Task: estimate the r2SCAN result for Hf1 N1 Sc2 (space group Immm) (+1.2% (001) biaxial strain).
Answer: volume per atom 18 Å³/atom

Task: estimate the PBEsol result for As2 Cd1 Li2 Zn1 (space group R3m).
Answer: computed E$_{gap}$ 0.2 eV

Task: estimate the PBEsol result for LaCuOS (space group P4/nmm).
Answer: E$_f$ -2.1 eV atom⁻¹

Task: estimate the PET-OMat-S (machine-learned potential) result for KMg2Cd2Sb3 (space group R-3m) (remark: without LO-TO splitting).
Answer: highest-frequency Γ mode without LO–TO splitting 267 cm-1